Simulation summary

At the r2SCAN+rVV10 level, Y4SnS2 (Cmcm) shows an interband ε2 (0.5 eV) of 41, an interband ε2 (0.75 eV) of 36, an interband ε2 (1 eV) of 21, an interband ε2 (1.25 eV) of 13, an interband ε2 (1.5 eV) of 10 and an interband ε2 (2 eV) of 11.